Calculated properties

Calculations on the gas-phase dissociative electron attachment e⁻ + TeCl(NMe2) → Te(NMe2)⁻ + Cl with r2SCAN-D4//ωB97X-D3(BJ) (remark: not checked against measurements) yield a reaction threshold energy from thermochemistry at 0 K of 1.21 eV.
With r2SCAN+rVV10, we obtain for the reaction B-C + H2O → B-OH + H-C of one molecule with one B-C bond in Si28B24N54C8H10 model of amorphous SiBCN with 8 at.% hydrogen (at one 1.64 Å bond picked for a low transition state and for a low product, with the attacked B bonded to 1 N and 2 C, and the leaving C to 2 B and 2 Si at angles of 91°, 117° and 121° to the bond) (remark: the glass is a bond-switching model; this glass's gap and easiest reactions may be those of defects; the molecule splits at another bond first) a zero-point contribution to the energy of reaction (referenced to the isolated molecule and pristine glass) of 0.16 eV.
Calculations on the removal of one surface atom as AlF3(g) on initially clean α-Al2O3(0001) surface after adsorption of 5.1 HF molecules per nm² (1.37 nm² supercell) with r2SCAN+rVV10 (remark: not checked against measurements; a rebuilt layer, which a real surface needn't reach; an upper bound) yield an energy cost of removal at the easiest site found, with any ligands abstracted from the surface of 5.75 eV.
Calculations on Mn at the Σ5 (001) twist grain boundary in fcc Rh (substituting for Rh, 2.77 solute atoms per nm²) with r2SCAN yield a shortest manganese-rhodium distance of 2.74 Å, a Bader-analysis charge state of the manganese solute (negative = electrons gained) of 0.92 e, a segregation-induced normal expansion of the grain boundary, relative to the undecorated boundary of 0.02 Å and a moment on the Mn solute atom of 3.98 μ_B.
With unimolecular rate theory on CCSD(T)//PBE0-D3(BJ), we obtain for gaseous Cu(Me-amd) (10 Pa in 100 Pa of N2, Me-amd: N,N'-dimethylacetamidinate) (remark: the same calculation in ωB97M-V missed its lab check on main-group rates; the vapour is mostly oligomers, which may decompose faster; faster routes may be missing) a log10 of the upper limit to the total single-step unimolecular decomposition rate via monomers in s⁻¹ at 100 °C of -29.4, a log10 of the upper limit to the total single-step unimolecular decomposition rate via monomers in s⁻¹ at 200 °C of -17.9, a log10 of the upper limit to the total single-step unimolecular decomposition rate via monomers in s⁻¹ at 300 °C of -10.4, a log10 of the upper limit to the total single-step unimolecular decomposition rate via monomers in s⁻¹ at 400 °C of -5.4 and a temperature at which an upper bound on the total one-step unimolecular decomposition rate by way of monomers reaches 0.01 s⁻¹ of 505 °C.
With HSE06, we obtain for a Ti interstitial defect in wurtzite GaN (charge +3, spin 1/2, about Cs symmetry, nucleus: Ga with 4 N at 1.93 to 2.10 Å, 6.31 Å from the atom with the most spin) a ⁶⁹Ga quadrupole coupling constant of 35.2 MHz, a η_EFG of 0.05, a spin-up minus spin-down electron count in the atom's Voronoi cell of 0.001 electrons and a PAW-sphere p spin population of the atom of 0.001 electrons.
Calculations on a C atom (in C9H9O3Ru; bonded to 2 H, C and Ru; C-C 1.44 Å, C-Ru 2.20 Å) of the adsorbed product of the step Ru(dmbd)(CO)3 → C9H9O3Ru* + H* (Ru(dmbd)(CO)3 dissociates at a C-H bond of one of the diene's methyls; dmbd = 2,3-dimethylbutadiene) on pristine Pt(111) (adsorbed at a surface density of 0.94 × 10¹⁴ per cm²) with r2SCAN ΔSCF on r2SCAN+rVV10 geometries (remark: its lab check passed, but had no case like this; the program warned about the relaxation's electronic state; the product may have lower forms) yield a C 1s BE (vs. EF, one-point calibration to experiment) of 283.31 eV.
Calculations on [0001](10-10) slip in AlN in P63mc, no. 186 (interplanar spacing 1.79 Å at the slip plane) with LDA on r2SCAN geometries (remark: not checked against measurements; a relaxation didn't converge; the crystal came apart on this path, so it's no barrier to slip) yield an unstable stacking energy, atoms relaxed only perpendicular to the fault plane of 5496 mJ/m².
Calculations on the reaction Mo((CH3)3CN)2(N(CH3)2)2* + H* → Mo((CH3)3CN)2(N(CH3)2)* + HN(CH3)2* on Mo(110) with harmonic transition-state theory on optB88-vdW//rev-vdW-DF2 (remark: the same calculation in rev-vdW-DF2 missed its lab check on barriers; only an estimate, as no saddle converged) yield a log10 of the site-normalized forward rate constant in s⁻¹ at unit coverages, 200 °C of -3.8, a log10 of the site-normalized forward rate constant in s⁻¹ at unit coverages, 300 °C of -0.8, a log10 of the site-normalized forward rate constant in s⁻¹ at unit coverages, 400 °C of 1.4 and a log10 of the reverse reaction rate per site in s⁻¹ at unit coverages and 300 °C of -3.1.
Calculations on a C atom (in CH3O; bonded to 3 H and O) of reacted MeOH (split into CH3O (on Si) and H (on N)) on bare β-Si3N4(0001) (coverage 0.67 per nm²) with PBEsol ΔSCF on r2SCAN+rVV10 geometries (remark: not checked against measurements; the surface is metastable, as it has a lower form; other products may be lower) yield a BE(C 1s) − BE(1s of C bonded to 3 H and O in gaseous MeOH) of -1.14 eV.
With r2SCAN+rVV10, we obtain for Ti substituting for Mo in free-standing monolayer 2H-MoSe2 (remark: such values missed their lab check) a charge-state transition level (-/2-) referenced to the VBM of 1.45 eV, a charge-state transition level (-/2-) under the CBM of 0.12 eV and a charge-state transition energy E(-1/-2) on the absolute vacuum scale of -4.13 eV.
With r2SCAN, we obtain for an O monovacancy complexed with a H interstitial defect in alpha-quartz SiO2 (charge +1, atom: Si with 4 O at 1.58 to 1.82 Å, part of the defect) a ground-state Bader charge of Si of 3.21 e and a Δq_Bader(Si) relative to the pristine bulk of -0.02 e.